Computed values

We ran DFT (r2SCAN) on hexagonal Ga1 Ge1 Ti4 [P6̄, no. 174] and found that its G is 66 GPa and its elastic modulus is 170 GPa.
We ran DFT (r2SCAN) on a (110) slab of triclinic Cd7 Cu1 In1 Mg23 O32 [P1, no. 1] (remark: may be polar) and found that its surface energy is 1.28 J m-2.
When rhombohedral Al1 In1 O2 [R3̄m, no. 166] is calculated with DFT (r2SCAN), the net magnetization is 0.00 μB per atom.
We ran hybrid DFT (HSE06) on tetragonal Cd1 La2 Se4 [I4̄2d, no. 122] and found that its theoretical band gap Eg is 1.97 eV.
We ran DFT (r2SCAN) on triclinic Bi5 Ir3 Mo12 O48 [P1, no. 1] and found that its ρ is 4.58 g/cm3 and its E_coh per atom is 5.28 eV/atom.
When the (10-1) surface of Ge12Si12O47Te [P1] is calculated with DFT (r2SCAN) (remark: may be polar), the surface energy is 0.99 J m-2.
We ran DFT (r2SCAN) on trigonal O4 Tl2 W1 [P3̄m1, no. 164] and found that its formation energy is -1.75 eV/atom. Measurements on O4 Tl2 W1 (phase not stated) find a formation enthalpy of -1159 kJ/mol (298 K).
We ran DFT (r2SCAN) on a (101̄2) slab of hexagonal Al1 N3 Ta2 [P6₃/mmc, no. 194] and found that its work function φ is 4.83 eV.